DFT results

WC predicts that CsRbCu2F6 (I422) (remark: doubtful: it includes the strain energy of another functional's geometry) has an energy of mixing from CsCuF3 and RbCuF3 in the I4/mcm structure of 7.226 meV/atom.